HSE06-D3(BJ)//r²SCAN+rVV10 run on amorphous SiO2 with 4.1 OH per nm², HfCl4 adsorbed on a full inhibitor layer of 1,3-dimethylimidazol-2-ylidene (bound by IMe + H* → C5H9N2*; 0.7 per nm²), 1.45 nm² cell (remark: not checked against measurements; includes a rearrangement of the surface; one patch of a glass that a learned potential made; the slab has a lower form) finished: molecular adsorption energy (negative if bound) = -2.41 eV